compound & symmetry & functional & softest optical mode frequency at q = 0 (negative if unstable) [1/cm] \\
\hline
ordered BaTe$_{0.6}$S$_{0.2}$Se$_{0.2}$ & Cm & PET-OMAD-S (machine-learned potential) & 44.40 \\